Simulation summary

Calculations on WTa (space group P4/nmm) with EAM (force field) yield a V/N of 16.8 Å³ per atom. Calculations on PtLi5 (space group P-62m) with HSE06 yield an enthalpy of formation of -0.30 eV atom⁻¹. Calculations on LaTeF (space group P-6m2) with B3PW91 yield a computed VBM–CBM gap of 1.84 eV. Calculations on AsTaO4 (space group Pnc2) with PBEsol yield an enthalpy of formation of -2.12 eV atom⁻¹. With HSE12, we obtain for FrKBrCl (space group P2/m) a computed VBM–CBM gap of 5.69 eV. With r2SCAN, we obtain for HgLiFrTeSe (space group C222_1) a minimum optical phonon frequency ω_min at the Γ point (imaginary modes negative) of 24.19 cm⁻¹. With r2SCAN, we obtain for Sr2Li2CoO2S2 (space group I4/mmm) (-0.75% uniaxial strain along [001]) a V/N of 16.1 Å³ per atom. With GW (G₀W₀@r2SCAN), we obtain for Al2CuAsTe2 (space group I-4m2) a computed VBM–CBM gap of 1.56 eV. With SevenNet-l3i5 (machine-learned potential), we obtain for AuMg3Ca2 (space group R-3m) a V/N of 25.4 Å³ per atom. With PBEsol, we obtain for SnCoAg2 (space group P6_3/mmc) a crystallographic density Dx of 9.728 g/cm³, a ⟨dNN⟩ of 2.590 Å, a unit cell dimension a of 4.367 Å, a lattice parameter c of 8.132 Å and an average Ag-site bond length (11 nearest neighbors) of 2.840 Å. With r2SCAN, we obtain for In3NaP2Se2 (space group P-4m2) a V/N of 28.1 Å³ per atom. Calculations on GaIr2W (space group P4/mmm) with PET-OMat-S (machine-learned potential) yield an enthalpy of formation of -0.37 eV atom⁻¹. Calculations on Ga4N3Sb (space group Pm) with PET-OMat-S (machine-learned potential) yield an enthalpy of formation of -0.08 eV atom⁻¹. Calculations on FeSi-type RuSi (space group P2_13) (-1.5% uniaxial strain along [001]) with PBEsol yield a minimum optical phonon frequency ω_min at the Γ point (imaginary modes negative) of 163.6 cm⁻¹. With PBEsol, we obtain for CSi3 (space group Pmmn) a minimum optical phonon frequency ω_min at the Γ point (imaginary modes negative) of 122.0 cm⁻¹. With r2SCAN+SOC, we obtain for TiAuAgCs2S4 (space group C222) (at 1 GPa) a computed VBM–CBM gap of 1.50 eV. Calculations on MgCdSi2Sb3As (space group P1) with PET-OMAD-S (machine-learned potential) yield a V/N of 28.1 Å³ per atom. With PBEsol, we obtain for BiMoBaO6 (space group P312) a V/N of 16.4 Å³ per atom. Calculations on Au2Ni (space group I4/mmm) with PBEsol+DMFT yield a largest paramagnetic-state d-shell local moment at long times of 0.412 μB, a largest unscreened (instantaneous) d-shell local moment of 1.008 μB and a QP mass enhancement of 2.322. With r2SCAN, we obtain for AlInZnSeS3 (space group P1) a highest Γ-point phonon frequency of the simulation cell of 441.3 cm⁻¹ and a ΔH_mix relative to ZnInAlS4 (I-4) and ZnInAlSe4 (I-4) of 3.068 meV per atom. With PBEsol, we obtain for Cu5Cr (space group Cmmm) (remark: doubtful: it relaxed to a cell whose proportions differ from the given one's by over 8%) a compression modulus of 154 GPa. Calculations on AlZnRhIr (space group F-43m) (-0.8% biaxial strain in the (110) plane) with LDA (VWN) yield a DOS within ~0.2 eV of EF of 0.252 states/eV per atom and a ⟨vF⟩ of 9.042 10⁵ m/s. With CHGNet 0.3.0 (machine-learned potential), we obtain for Ba2RuZnO6 (space group Fm-3m) (+1% uniaxial strain along [111]) (remark: not the ground state) a minimum optical phonon frequency ω_min at the Γ point (imaginary modes negative) of -49.59 cm⁻¹. Calculations on NiCuSn4 (space group P4/mmm) (+2.4% shear strain between [110] and [001]) with HSE06 yield a DOS within ~0.2 eV of EF of 0.344 states/eV per atom, an E_strained − E_unstrained of 0.918 meV per atom and a τ of 0.555 GPa. Calculations on Sn2Cu2Ni (space group P-6m2) with HSE06 yield a DOS within ~0.2 eV of EF of 0.194 states/eV per atom. Calculations on Al2MgGeN4 (space group I-42m) with PBEsol on HSE06 bands with spin–orbit coupling yield a directionally averaged electron mobility at 300 K of 517.3 cm² V⁻¹ s⁻¹, a μe in the basal plane at 300 K of 551.7 cm² V⁻¹ s⁻¹, an electron mobility (∥ c, 300 K) of 448.6 cm² V⁻¹ s⁻¹, a directionally averaged hole mobility at 300 K of 16.42 cm² V⁻¹ s⁻¹, a hole mobility within the (001) plane at 300 K of 16.21 cm² V⁻¹ s⁻¹ and a μh (∥ c, 300 K) of 16.84 cm² V⁻¹ s⁻¹. With r2SCAN+D3(BJ), we obtain for Sn3ZrS6Te2 (space group P3m1) a crystallographic density Dx of 4.946 g/cm³, a ⟨dNN⟩ of 2.636 Å, a unit cell dimension a of 3.749 Å, a lattice parameter c of 24.68 Å and an average Zr-site bond length (3 nearest neighbors) of 2.534 Å. Calculations on ordered HfTe0.5Se1.5 (space group Cm) with MS2 (remark: doubtful: the gap is so narrow that the bands may be crossed or inverted) yield a computed VBM–CBM gap of 0.02 eV. Calculations on TlNa2KBrCl3 (space group Pm) (+3% biaxial strain in the (001) plane, other dimensions held) with HSE06 (remark: without LO-TO splitting) yield a highest optical phonon frequency at Γ of 151 cm⁻¹. Calculations on KRbO (space group F-43m) with r2SCAN yield a minimum optical phonon frequency ω_min at the Γ point (imaginary modes negative) of 131.3 cm⁻¹. Calculations on GaRuSr2 (space group R3m) with M06-SX yield a DOS within ~0.2 eV of EF of 0.740 states/eV per atom and a ⟨vF⟩ of 4.024 10⁵ m/s. With r2SCAN, we obtain for RuMn2Cr (space group Fm-3m) a crystallographic density Dx of 7.608 g/cm³, a ⟨dNN⟩ of 2.651 Å, a unit cell dimension a of 6.123 Å and an average Ru-site bond length (8 nearest neighbors) of 2.651 Å.